Computed values

compound	system	method	remark	C_Q(¹⁷O) [MHz]
amorphous-phase InGaZnO4	O atom (bonded to 1 In, 2 Ga and 1 Zn; 3.60 Å from the defect) at interstitial H (charge +1; as a hydroxyl; nearest metals Ga at 2.5 Å, Zn at 2.5 Å, Zn at 2.7 Å, Ga at 2.7 Å and Ga at 2.8 Å)	LAK on r²SCAN geometries	such values missed their lab check; a learned potential made the glass; includes a lasting rearrangement of the glass	2.83